* N on O's site near the interface of Al2O3 on Al0.25Ga0.75N(0001), 1.7 Å into the amorphous Al2O3 from interface 2, the N face, (000-1), of Al0.25Ga0.75N against Al2O3, at a site bonded to 3 Al: r²SCAN (remark: one site in one model; a metastable level in HSE06; includes a wider rearrangement of the stack; not converged with the cell's size; the same calculation in HSE06 missed its lab check) transition level above valence band of Al0.25Ga0.75N (+2/+1) 0.52 eV
* N vacancy near the interface of Si₃N₄ on the polar faces of Al₀.₂₅Ga₀.₇₅N, amorphous Si₃N₄ on Al₀.₂₅Ga₀.₇₅N(0001) (metal polarity), interface 1, 1.2 Å into the Si₃N₄: TASK (remark: one site in one model; one charge is only metastable; the glass itself may hold the carrier; the same calculation in HSE06 missed its lab check) transition level above valence band of Al0.25Ga0.75N (+3/+1) 0.48 eV, transition level above valence band of Al0.25Ga0.75N (+2/+1) 0.15 eV